Computed values

* amorphous In-Zn oxide (In:Zn = 1:2), O atom (neighbours Zn at 1.97 Å (which has 4 O), Zn at 2.04 Å (4 O), Zn at 2.04 Å (4 O), In at 2.26 Å (5 O); 2.97 Å from the defect) at an O vacancy with one H 2.4 Å away (charge 0; as H on metal; the missing O was bonded to 2 In and 1 Zn; the metals nearest to the vacant site are In at 1.8 Å, Zn at 1.8 Å, In at 2.4 Å, In at 3.1 Å and Zn at 3.7 Å): r2SCAN meta-GGA (remark: not checked against measurements; a learned potential made the glass; this form is never the stable one in HSE06) ¹⁷O isotropic hfcc -41.5 MHz, oxygen-17 principal hyperfine parameter A of smallest magnitude -27.0 MHz, ¹⁷O HFC tensor principal value of intermediate magnitude -27.2 MHz, largest-magnitude principal component of the oxygen-17 hyperfine interaction -70.3 MHz
* polar orthorhombic (Pca21) Hf₀.₇₅Zr₀.₂₅O₂ with Ti on 3.12% of the cation sites, stress-free, one quasi-random Hf23Zr8TiO64 cell: r²SCAN+rVV10 (remark: not checked against measurements) lattice parameter a 5.236 angstrom, b-axis lattice parameter 5.020 angstrom, cell parameter c 5.046 angstrom
* amorphous In-Ga-Zn oxide (In:Ga:Zn = 2:1:3), Ga atom (bonded to 4 O; 3.21 Å from the defect) at an O vacancy holding one H (charge +1; as H on metal; the missing O was bonded to 2 In, 1 Ga and 1 Zn; nearest metals Ga at 1.7 Å, In at 2.2 Å, In at 2.5 Å, Zn at 2.5 Å and Ga at 3.2 Å): HSE06 on r²SCAN geometries (remark: such values missed their lab check; a learned potential made the glass) ⁷¹Ga C_Q 17.6 MHz
* tetragonal TiAl [P4/mmm, tetragonal], interstitial Ar diffusion, at the highest saddle for diffusion within the (001) plane, Ar next to 3 Al and 3 Ti, host Al displaced off the lattice sites: r2SCAN meta-GGA (remark: run without spin, though r2SCAN would give the crystal moments) nearest Ar–Al separation 2.23 angstrom, nearest Ar–Ti separation 2.33 angstrom, Ar–vacancy distance (vacancy on the nearest ideal Al site) 1.28 angstrom, site-to-site distance d for the Ar jump 0.96 angstrom
* cubic Al [Fm-3m, cubic], randomly distributed substitutional Co on Al sites, 12.0 per 100 lattice sites, begun with parallel moments: DFT (PBEsol) smallest nearest-neighbour separation between cobalt atoms 2.79 angstrom, d_min(Co–Al) 2.41 angstrom, smallest nearest-neighbour separation between aluminum atoms 2.52 angstrom
* w-AlN, (Zr_Al + Ge_Al) complex, in its lowest form at each charge: DD-r²SCAN (remark: the pair may not be bound; its two charges lie on unlike sites or axes; not checked against measurements) transition level ε(0/2+) measured from the VBM 4.46 eV, ∂(ε(+2/0) − E_VBM)/∂P 17 meV/GPa, pressure coefficient of the depth of the (+2/0) charge transition level below the conduction band edge 26 meV/GPa
* monoclinic Ga₂O₃, point defect Sr_Ga, charge 0, spin 1/2, on the Ga site with 6 O at a mean 2.00 Å, about C1 symmetry, nucleus: Ga with 4 O at 1.82 to 1.86 Å, 2.92 Å from the atom with the most spin: PBEsol on HSE06 geometries (remark: a lower, rearranged state exists; the isotropic part lacks core polarization) ⁶⁹Ga isotropic hyperfine coupling -35.1 MHz, anisotropic part (A∥ − a_iso)/2 of the ⁶⁹Ga hyperfine interaction -0.55 MHz
* gaseous Fe(acac)2, name: bis(acetylacetonato)iron: binary-encounter-Bethe (BEB) theory on G0W0 levels//ωB97X-D3(BJ) (remark: not checked against measurements) electron-impact total ionization cross section (TICS) at 8 eV 0.0353 Å², electron-impact total ionization cross section (TICS) at 10 eV 0.598 Å², electron-impact total ionization cross section (TICS) at 12 eV 1.77 Å², electron-impact total ionization cross section (TICS) at 15 eV 4.58 Å², electron-impact total ionization cross section (TICS) at 20 eV 11.7 Å², electron-impact total ionization cross section (TICS) at 30 eV 22.6 Å²
* the aqueous cleavage of the Si-N bond of SiF3-NHSiF3 (a cluster model of silicon nitride) by F⁻, 3 further explicit waters, etchant at 1 mol/L, associative path: r²SCAN-D4/SMD//B3LYP-D4 (remark: this method missed its lab check) free energy of the Si–F bond-forming transition state TS1 relative to the isolated reactants at 25 °C 13.2 kJ mol⁻¹, relative free energy ΔG of the adduct IM1 at 25 °C (separated reactants taken as zero) -53.7 kJ mol⁻¹, Gibbs free energy change ΔG on going from the separated reactants to the second TS (Si–O bond formation) at 25 °C -31.4 kJ mol⁻¹, free energy of intermediate 2 (an adduct) with respect to the isolated reactants at 25 °C -39.8 kJ mol⁻¹, Gibbs free energy of TS3 (3 H transfers) relative to the separated reactants at 25 °C -12.1 kJ mol⁻¹, Gibbs energy ΔG at 25 °C of the third intermediate (an adduct) referenced to infinitely separated reactants -53.0 kJ mol⁻¹
* hexagonal CdSe [P6₃mc, hexagonal], S replacing Se at the I2 fault, (0001) plane,, charge 0: HSE06 on r²SCAN geometries (VASP) (remark: not checked against measurements) segregation energy at the site closest to the fault plane (negative = bound) 0.007 eV, ΔE_seg (most favorable site near the fault, negative = segregation favored) 0.002 eV
* (Zn, Ti) co-doped layered hexagonal GaN with 8.33% Zn and 8.33% Ti on the cation sites, layers held flat, clamped to the wurtzite phase's (0001) plane at +2% biaxial strain, one quasi-random Ga40Zn4Ti4N48 cell: r²SCAN+rVV10 (remark: not checked against measurements) lattice parameter a 3.260 angstrom, cell parameter c 4.798 angstrom
* gaseous WF5(OSiMe3), name: pentafluoro(trimethylsiloxo)tungsten: G0W0@ωB97X-D3(BJ)//ωB97X-D3(BJ) (remark: not checked against measurements) binding energy of occupied level 7, counted from the highest, with levels of like energy grouped 14.8 eV, binding energy of occupied level 8, counted from the highest, with levels of like energy grouped 15.2 eV, binding energy of occupied level 9, counted from the highest, with levels of like energy grouped 15.2 eV, binding energy of occupied level 10, counted from the highest, with levels of like energy grouped 15.2 eV, binding energy of occupied level 11, counted from the highest, with levels of like energy grouped 15.3 eV, binding energy of occupied level 12, counted from the highest, with levels of like energy grouped 15.6 eV
* the reaction Cu(P(CH3)3)(Cp)* → Cu(Cp)* + P(CH3)3* on Al/Cu-terminated θ-CuAl2(101): harmonic transition-state theory on RPBE//rev-vdW-DF2 (remark: a bond is so stretched that an adsorbate may be little more than its pieces) log10 of the rate constant of the forward reaction in s⁻¹ at 200 °C 7.0, log10 of the rate constant of the forward reaction in s⁻¹ at 300 °C 8.1, log10 of the rate constant of the forward reaction in s⁻¹ at 400 °C 8.8
* trigonal Nb₂N [P-31m, trigonal], Au impurity, rich limits set by the pure elements or spontaneous vacancies, ignoring other compounds: optB86b-vdW on r²SCAN geometries (remark: not checked against measurements; a lower, disordered structure isn't counted; this route is in doubt) equilibrium Ea for interstitial diffusion from the ground-state site, Nb-rich 4.26 eV, equilibrium Ea for interstitial diffusion from the ground-state site, N-rich 5.84 eV
* amorphous multicomponent oxide with In, Ga and Zn cations in a mole ratio of 1:1:2, 12 O atoms (those within 4 Å of the defect) at an O vacancy (charge +2; the missing O was bonded to 4 Zn; nearest metals Zn at 2.2 Å, Zn at 2.5 Å, Zn at 2.6 Å, Ga at 3.3 Å and Ga at 3.6 Å): r2SCAN meta-GGA (remark: not checked against measurements; a learned potential made the glass; without the cell's charged background, about 0.2 eV higher per unit of positive charge) mean initial-state ΔEB(O 1s) relative to the same atoms with no defect 0.04 eV
* wurtzite GaN, (S_N + Mn_Ga) complex, charge 0, spin 5/2, about Cs symmetry, nucleus: Ga with 4 N at 1.90 to 1.96 Å, 3.22 Å from the atom with the most spin, mean of 2 alike: DD-PBE0 on HSE06 geometries ⁶⁹Ga quadrupole coupling constant -11.9 MHz, Voronoi spin population of the atom 0.011 electrons